Calculated properties

## amorphous Ga-Zn oxide (Ga:Zn = 1:1), Zn atom (bonded to 4 O; 3.41 Å from the defect) at an O vacancy (charge +2; the missing O was bonded to 2 Ga and 1 Zn; nearest metals Ga at 1.6 Å, Ga at 2.0 Å, Zn at 2.0 Å, Zn at 3.0 Å and Zn at 3.4 Å)
r2SCAN results
remark: such values missed their lab check; a learned potential made the glass; includes a lasting rearrangement of the glass
nuclear quadrupole coupling constant C_Q of ⁶⁷Zn: -13.0 MHz
quadrupolar asymmetry parameter η_Q: 0.80

## amorphous ternary oxide containing indium and zinc in a mole ratio of 1 to 5, Zn atom (bonded to 4 O; 3.49 Å from the defect) at interstitial H (charge +1; as a hydroxyl; nearest metals Zn at 2.3 Å, Zn at 2.3 Å, Zn at 2.6 Å, Zn at 2.6 Å and Zn at 2.7 Å)
LAK on r2SCAN geometries results
remark: such values missed their lab check; a learned potential made the glass; the sign means little, as η is near 1
nuclear quadrupole coupling constant C_Q of ⁶⁷Zn: -16.0 MHz